Q: What does MACE-MPA-0 (machine-learned potential) give for monoclinic Pt3Pd5Ge8 (Pm)?
A: The Hill-averaged shear modulus G_H is 41.92 GPa, the E_Hill is 113.0 GPa, the Poisson's ratio ν_H in the Hill approximation is 0.347, the polycrystalline longitudinal sound velocity is 4.110 km s⁻¹, the polycrystalline shear wave velocity is 1.988 km s⁻¹ and the θ_D^el is 260.7 K.

Task: estimate the EAM (force field) result for Ag.
Answer: Hill-averaged shear modulus G_H 29.82 GPa, E_Hill 81.67 GPa, single-crystal elastic constant C11 124.7 GPa, single-crystal elastic constant C12 93.76 GPa and single-crystal elastic constant C44 46.22 GPa
Experiment gives it a shear modulus of 27 GPa, a Young's modulus of 83 GPa (bulk reference value), a C11 of 124 GPa (fcc, 298 K), a C12 of 93.4 GPa (single crystal, 293 K) and a C44 of 45.3 GPa (single crystal, 298 K).

Q: What does PET-OMat-S+D3(BJ) (machine-learned potential) give for orthorhombic Y2InN3 (Immm)?
A: The Hill-averaged shear modulus G_H is 94.26 GPa, the E_Hill is 236.3 GPa, the Poisson's ratio ν_H in the Hill approximation is 0.253, the polycrystalline longitudinal sound velocity is 6.541 km s⁻¹, the polycrystalline shear wave velocity is 3.759 km s⁻¹ and the θ_D^el is 517.2 K.

Q: What does DFT (PBE) give for Cs2PdC2 (P-3m1)?
A: The Hill-averaged shear modulus G_H is 11.52 GPa, the E_Hill is 30.40 GPa, the single-crystal elastic constant C11 is 29.16 GPa, the single-crystal elastic constant C12 is 15.14 GPa and the single-crystal elastic constant C13 is 8.64 GPa.

Q: What does rev-vdW-DF2 give for K3BaSe2Cl (P4/mmm)?
A: The Hill-averaged shear modulus G_H is 11.19 GPa, the E_Hill is 28.37 GPa, the single-crystal elastic constant C11 is 48.58 GPa, the single-crystal elastic constant C12 is 6.93 GPa and the single-crystal elastic constant C13 is 3.99 GPa.

Task: estimate the PET-OMAD-S (machine-learned potential) result for hexagonal WO3 (P6/mmm).
Answer: Hill-averaged shear modulus G_H 111.2 GPa, E_Hill 275.8 GPa, single-crystal elastic constant C11 371.2 GPa, single-crystal elastic constant C12 86.54 GPa, single-crystal elastic constant C13 30.94 GPa and single-crystal elastic constant C33 567.8 GPa

Task: estimate the PET-OMAD-S (machine-learned potential) result for tetragonal ordered Ag3Zn0.5Mg0.5 (P4/mmm).
Answer: Hill-averaged shear modulus G_H 37.70 GPa, E_Hill 100.5 GPa, single-crystal elastic constant C11 132.9 GPa, single-crystal elastic constant C12 83.23 GPa, single-crystal elastic constant C13 84.71 GPa and single-crystal elastic constant C33 131.3 GPa

Q: What does DFT (r2SCAN) give for NaCl-type CdS?
A: The Hill-averaged shear modulus G_H is 37.19 GPa, the E_Hill is 96.99 GPa, the single-crystal elastic constant C11 is 134.6 GPa, the single-crystal elastic constant C12 is 56.48 GPa and the single-crystal elastic constant C44 is 35.98 GPa.
When CdS (P63mc) is measured, the Young's modulus is 45 GPa. When CdS (hexagonal, P63mc) is measured, the shear modulus is 15 GPa (293 K, polycrystal average from single-crystal data).

Q: What does PET-OMat-S (machine-learned potential) give for TaRuCoAl (P4mm)?
A: The Hill-averaged shear modulus G_H is 83.01 GPa, the E_Hill is 218.7 GPa, the single-crystal elastic constant C11 is 286.1 GPa, the single-crystal elastic constant C12 is 164.7 GPa, the single-crystal elastic constant C13 is 148.4 GPa and the single-crystal elastic constant C33 is 301.4 GPa.

Task: estimate the DFT (PBEsol) result for trigonal InGaAlAs3 (P3m1).
Answer: Hill-averaged shear modulus G_H 35.02 GPa, E_Hill 88.97 GPa, single-crystal elastic constant C11 116.1 GPa, single-crystal elastic constant C12 40.13 GPa and single-crystal elastic constant C13 34.89 GPa

Task: estimate the GFN1-xTB (tight binding) result for monoclinic Ga5Al2NAs6 (Cm) (remark: doubtful).
Answer: Hill-averaged shear modulus G_H 25.42 GPa, E_Hill 67.16 GPa, Poisson's ratio ν_H in the Hill approximation 0.321, hardness (Vickers, empirical estimate) 3.838 GPa, polycrystalline longitudinal sound velocity 4.518 km s⁻¹ and polycrystalline shear wave velocity 2.319 km s⁻¹

Task: estimate the DFT (PBE) result for rhombohedral MgCuO3 (R-3).
Answer: Hill-averaged shear modulus G_H 62.87 GPa, E_Hill 164.8 GPa, single-crystal elastic constant C11 247.4 GPa, single-crystal elastic constant C12 118.3 GPa, single-crystal elastic constant C13 94.39 GPa and single-crystal elastic constant C33 206.2 GPa

Q: What does DFT (r2SCAN) give for trigonal In2GaAs3 (P3m1)?
A: The Hill-averaged shear modulus G_H is 32.49 GPa, the E_Hill is 82.70 GPa, the single-crystal elastic constant C11 is 108.2 GPa, the single-crystal elastic constant C12 is 38.22 GPa, the single-crystal elastic constant C13 is 32.81 GPa and the single-crystal elastic constant C33 is 121.9 GPa.

Task: estimate the PBE+D3(BJ) result for InAlBi2 (P3m1).
Answer: Hill-averaged shear modulus G_H 17.49 GPa, E_Hill 45.62 GPa, single-crystal elastic constant C11 63.32 GPa, single-crystal elastic constant C12 29.85 GPa, single-crystal elastic constant C13 21.23 GPa and single-crystal elastic constant C33 78.10 GPa

Q: What does MACE-MPA-0 (machine-learned potential) give for orthorhombic Au3In3Sb2 (Pmm2)?
A: The Hill-averaged shear modulus G_H is 7.99 GPa, the E_Hill is 22.79 GPa, the Poisson's ratio ν_H in the Hill approximation is 0.427, the polycrystalline longitudinal sound velocity is 2.595 km s⁻¹, the polycrystalline shear wave velocity is 0.926 km s⁻¹ and the θ_D^el is 105.3 K.

Q: What does Stillinger-Weber (force field) give for Zn3Se2Te (Imm2)?
A: The Hill-averaged shear modulus G_H is 33.11 GPa, the E_Hill is 86.54 GPa, the Poisson's ratio ν_H in the Hill approximation is 0.307, the polycrystalline longitudinal sound velocity is 4.695 km s⁻¹, the polycrystalline shear wave velocity is 2.479 km s⁻¹ and the θ_D^el is 283.2 K.

Task: estimate the MACE-MPA-0 (machine-learned potential) result for B2 YRh.
Answer: Hill-averaged shear modulus G_H 39.23 GPa, E_Hill 105.0 GPa, single-crystal elastic constant C11 165.3 GPa, single-crystal elastic constant C12 79.21 GPa, single-crystal elastic constant C44 36.86 GPa and Poisson's ratio ν_H in the Hill approximation 0.338

Q: What does SevenNet-l3i5 (machine-learned potential) give for monoclinic In5BN6 (Cm)?
A: The Hill-averaged shear modulus G_H is 57.42 GPa, the E_Hill is 150.9 GPa, the Poisson's ratio ν_H in the Hill approximation is 0.315, the polycrystalline longitudinal sound velocity is 5.655 km s⁻¹, the polycrystalline shear wave velocity is 2.942 km s⁻¹ and the θ_D^el is 407.1 K.

Q: What does DFT (PBE) give for Cd2ZnTe3 (P3m1)?
A: The Hill-averaged shear modulus G_H is 15.25 GPa, the E_Hill is 40.26 GPa, the single-crystal elastic constant C11 is 59.65 GPa, the single-crystal elastic constant C12 is 26.25 GPa and the single-crystal elastic constant C13 is 23.84 GPa.

Task: estimate the MACE-MPA-0 (machine-learned potential) result for tetragonal InNaO (P4/mmm).
Answer: Hill-averaged shear modulus G_H 37.92 GPa, E_Hill 94.36 GPa and ω_max(Γ) of the simulation cell 376.0 cm⁻¹

Q: What does SevenNet-0 (machine-learned potential) give for hexagonal Ti4TeO3 (P-6m2)?
A: The Hill-averaged shear modulus G_H is 26.50 GPa, the E_Hill is 75.42 GPa, the single-crystal elastic constant C11 is 183.7 GPa, the single-crystal elastic constant C12 is 159.6 GPa, the single-crystal elastic constant C13 is 135.0 GPa and the single-crystal elastic constant C33 is 245.2 GPa.

Q: What does MACE-MPA-0 (machine-learned potential) give for tetragonal In2AlP3 (I-4m2)?
A: The Hill-averaged shear modulus G_H is 35.19 GPa, the E_Hill is 91.90 GPa, the single-crystal elastic constant C11 is 136.0 GPa, the single-crystal elastic constant C12 is 35.18 GPa, the single-crystal elastic constant C13 is 64.09 GPa and the single-crystal elastic constant C33 is 110.9 GPa.

Task: estimate the Stillinger-Weber (force field) result for trigonal ordered Cd0.5Zn0.5Se (P3m1).
Answer: Hill-averaged shear modulus G_H 30.09 GPa, E_Hill 77.38 GPa and ΔE (vs. P-4m2 phase) 5.67 meV atom⁻¹

Q: What does WC give for hexagonal ordered Sn0.5Ge0.5 (P63mc)?
A: The Hill-averaged shear modulus G_H is 31.48 GPa, the E_Hill is 78.77 GPa, the ΔE (vs. P-3m1 phase) is -80.95 meV atom⁻¹, the Poisson's ratio ν_H in the Hill approximation is 0.251, the hardness (Vickers, empirical estimate) is 4.754 GPa and the polycrystalline longitudinal sound velocity is 4.168 km s⁻¹.